Computed values

ordered Sr<sub>0.25</sub>Ca<sub>0.75</sub>Zn<sub>2</sub> (space group Cm, #8), neutral Zn vacancy (site 2 of 4), calculated in a cell of 36 atoms
functional: BEEF-vdW
N(E) within ~0.4 eV of E<sub>F</sub>: 0.566 states/eV per atom

TaWS<sub>3</sub>Se (space group Cm, #8), 2D slab, number of layers: 2
functional: HSEsol
remark: doubtful
electron work function: 6.13 eV